compound; space group; case; functional; remark; result
InBi4Se7; P-3m1, trigonal; -; vdW-DF; doubtful: the average over energy may be far from the value at the Fermi level itself, and can even change the other way; density of states within about 0.4 eV of the Fermi energy 0.235 states/eV per atom
V7Co; Im-3m, cubic; molybdenum at the vanadium position (Mo_V) (next to 8 V), 1 in 28; BEEF-vdW; -; density of states within about 0.4 eV of the Fermi energy 1.302 states/eV per atom
Zr6IrSb2; P31m; -; HSE06 hybrid DFT; -; density of states within about 0.4 eV of the Fermi energy 0.555 states/eV per atom
D022 niobium trialuminide; -; -; AM05; -; density of states within about 0.4 eV of the Fermi energy 0.172 states/eV per atom
Ta2Nb2Ir; Fmmm, orthorhombic; -; HSEsol+SOC; -; density of states within about 0.4 eV of the Fermi energy 0.536 states/eV per atom
LaCu7O12; Im-3, cubic; neutral lanthanum-on-copper antisite defect (La_Cu) (6-fold site), 40-atom cell; r2SCAN meta-GGA; -; density of states within about 0.4 eV of the Fermi energy 0.294 states/eV per atom
LuWO4; P2/c, monoclinic; rhenium at the tungsten position (Re_W), 1 in 4; rMS-RPBEl; -; "density of states within about 0.4 eV of the Fermi energy 0.214 states/eV per atom; spin polarization ratio near the Fermi energy -52.86 %; net spin magnetization integrated over the cell 1 Bohr magnetons; max. atomic spin moment ms 2.203 Bohr magnetons"
L12 CrPt3; -; germanium at the platinum position (Ge_Pt), 4.17% Ge; DFT (PBEsol); -; "density of states within about 0.4 eV of the Fermi energy 0.958 states/eV per atom; spin polarization ratio near the Fermi energy 66.97 %; net spin magnetization integrated over the cell 23.19 Bohr magnetons; max. atomic spin moment ms 2.874 Bohr magnetons"
Sc4CNSe2; P2/m; neutral Sc vacancy (next to 2 C and 1 N), 32-atom cell; DFT-LDA; -; density of states within about 0.4 eV of the Fermi energy 0.188 states/eV per atom
Au8Cu3; C2/m; -; r2SCAN meta-GGA; -; density of states within about 0.4 eV of the Fermi energy 0.281 states/eV per atom
CoPt6In; Pmmm, orthorhombic; ruthenium at the cobalt position (Ru_Co), 1 in 4; DFT (PBEsol); -; "density of states within about 0.4 eV of the Fermi energy 1.038 states/eV per atom; spin polarization ratio near the Fermi energy -10.29 %; max. atomic spin moment ms 2.126 Bohr magnetons"
NbW3Se7Te; P3m1, trigonal; neutral selenium monovacancy (V_Se) (site 4 of 7), 48-atom cell; mBEEF; -; density of states within about 0.4 eV of the Fermi energy 0.155 states/eV per atom